With HSE06, we obtain for a nearest-neighbor F_i–H_i pair in bixbyite diindium trioxide (μ_tot(q = +1) = 1 μB, μ_tot(q = 0) = 0 μB) (remark: such values missed their lab check) an effective phonon energy ħΩ in charge state +1, along the +1/0 configuration coordinate of 22 meV, an energy released on relaxing charge state 0 from the equilibrium geometry of charge state +1 to its own of 1.01 eV, a Huang–Rhys factor on the q = 0 potential energy surface, starting from the q = +1 structure of 33, an effective phonon energy ħΩ in charge state 0, along the +1/0 configuration coordinate of 27 meV and a 0 K emission peak width (FWHM) for capture of a CBM electron by the +1 charge state of 0.47 eV.
Calculations on a nearest-neighbor Cu_Zn–N_O pair in zinc monoxide (ZnO) (charge -1, C3v symmetry, local vibrational mode: the 2nd highest of 2, degenerate) with r²SCAN (remark: its lab check passed, but had no case like this; may lie within the host's longitudinal optical band) yield a harmonic frequency of 612 cm-1 and a harmonic wavenumber after ¹⁴N → ¹⁵N isotopic substitution at the defect N atom of 596 cm-1.